First-principles data

amorphous Ga2O3, O atom (bonded to 3 Ga at 1.81 to 2.03 Å), defect-free, quenched sample 3 / HSE06 on r2SCAN geometries (remark: such values missed their lab check; a learned potential made the glass) / quadrupole coupling C_Q of ¹⁷O: 4.88 MHz
amorphous In-Zn oxide (In:Zn = 2:1), O atom (bonded to 3 In and 1 Zn; 3.23 Å from the defect) at an O vacancy holding two H (charge +2; as one H on metal and a hydroxyl; the missing O was bonded to 4 In; nearest metals In at 2.1 Å, In at 2.2 Å, In at 2.7 Å, In at 3.1 Å and In at 3.5 Å) / r²SCAN (remark: such values missed their lab check; a learned potential made the glass) / quadrupole coupling C_Q of ¹⁷O: -0.96 MHz / field-gradient asymmetry η: 0.48
amorphous 1:1:2 indium-gallium-zinc oxide, O atom (bonded to 1 In and 3 Zn; 3.35 Å from the defect) at an O vacancy holding two H (charge 0; as two H on metals; the missing O was bonded to 1 In, 1 Ga and 2 Zn; nearest metals In at 1.9 Å, Zn at 2.4 Å, Zn at 2.4 Å, Ga at 2.7 Å and Zn at 3.4 Å) / LAK on r2SCAN geometries (remark: such values missed their lab check; a learned potential made the glass; includes a lasting rearrangement of the glass) / quadrupole coupling C_Q of ¹⁷O: -3.18 MHz
non-crystalline Ga-Zn oxide of metal composition Ga:Zn = 2:1, O atom (bonded to 2 Ga and 1 Zn at 1.79 to 2.17 Å), defect-free, quenched sample 2 / r2SCAN with semicore states (remark: such values missed their lab check; a learned potential made the glass) / quadrupole coupling C_Q of ¹⁷O: 4.29 MHz
non-crystalline In-Zn oxide of metal composition In:Zn = 1:3, O atom (bonded to 1 In and 3 Zn; 2.66 Å from the defect) at an O vacancy (charge +2; the missing O was bonded to 1 In and 3 Zn; nearest metals Zn at 1.7 Å, In at 2.0 Å, Zn at 2.6 Å, Zn at 3.1 Å and Zn at 3.2 Å) / LAK on r2SCAN geometries (remark: such values missed their lab check; a learned potential made the glass) / quadrupole coupling C_Q of ¹⁷O: 2.17 MHz
amorphous InGaZnO₄, O atom (bonded to 1 In and 3 Ga; to 1 In and 2 Ga without the defect; 3.73 Å from the defect) at interstitial H (charge +1; as a hydroxyl; nearest metals Zn at 2.5 Å, In at 2.6 Å, Ga at 3.0 Å, In at 3.0 Å and In at 3.2 Å) / HSE06 on r2SCAN geometries (remark: such values missed their lab check; a learned potential made the glass; includes a lasting rearrangement of the glass) / quadrupole coupling C_Q of ¹⁷O: 2.82 MHz
amorphous In-Ga-Zn oxide (In:Ga:Zn = 3:1:2), O atom (bonded to 2 In and 2 Zn at 1.94 to 2.27 Å), defect-free, quenched sample 5 / r2SCAN with semicore states (remark: such values missed their lab check; a learned potential made the glass) / quadrupole coupling C_Q of ¹⁷O: 0.81 MHz
non-crystalline Ga-Zn oxide of metal composition Ga:Zn = 1:5, O atom (bonded to 4 Zn; 3.08 Å from the defect) at an O vacancy holding one H (charge +1; as H on metal; the missing O was bonded to 4 Zn; nearest metals Zn at 1.7 Å, Zn at 2.1 Å, Zn at 2.8 Å, Zn at 3.2 Å and Zn at 3.6 Å) / r²SCAN (remark: such values missed their lab check; a learned potential made the glass; includes a lasting rearrangement of the glass) / quadrupole coupling C_Q of ¹⁷O: -1.52 MHz / field-gradient asymmetry η: 0.64
non-crystalline In-Ga oxide of metal composition In:Ga = 2:1, O atom (bonded to 4 In; 3.55 Å from the defect) at interstitial H (charge +1; as a hydroxyl; nearest metals In at 2.6 Å, In at 2.6 Å, In at 2.9 Å, In at 3.2 Å and Ga at 3.4 Å) / HSE06 on r2SCAN geometries (remark: such values missed their lab check; a learned potential made the glass) / quadrupole coupling C_Q of ¹⁷O: -2.30 MHz
amorphous 4:1:1 indium-gallium-zinc oxide, O atom (neighbours In at 2.09 Å (which has 5 O), In at 2.18 Å (5 O), In at 2.27 Å (5 O), In at 2.41 Å (5 O); 2.61 Å from the defect) at an O vacancy (charge 0; the missing O was bonded to 2 In and 1 Ga; nearest metals In at 1.6 Å, In at 1.8 Å, Ga at 2.8 Å, In at 3.2 Å and In at 3.9 Å) / LAK on r2SCAN geometries (remark: such values missed their lab check; a learned potential made the glass; includes a lasting rearrangement of the glass) / quadrupole coupling C_Q of ¹⁷O: 2.37 MHz / field-gradient asymmetry η: 0.83
amorphous In-Ga oxide (In:Ga = 1:1), O atom (neighbours In at 2.09 Å (which has 5 O), In at 2.09 Å (5 O), In at 2.15 Å (6 O); 2.42 Å from the defect) at an O vacancy (charge +2; the missing O was bonded to 3 In and 1 Ga; nearest metals Ga at 2.0 Å, In at 2.3 Å, In at 2.5 Å, In at 2.7 Å and In at 3.3 Å) / r²SCAN (remark: such values missed their lab check; a learned potential made the glass) / quadrupole coupling C_Q of ¹⁷O: 5.48 MHz / field-gradient asymmetry η: 0.41
amorphous In-Ga-Zn oxide (In:Ga:Zn = 1:3:6), O atom (bonded to 1 In, 1 Ga and 1 Zn; 1.54 Å from the defect) at interstitial H (charge +1; as a hydroxyl; nearest metals Zn at 2.2 Å, Zn at 2.4 Å, Zn at 2.4 Å, Ga at 2.6 Å and Zn at 2.8 Å) / HSE06 on r2SCAN geometries (remark: such values missed their lab check; a learned potential made the glass; includes a lasting rearrangement of the glass) / quadrupole coupling C_Q of ¹⁷O: -3.81 MHz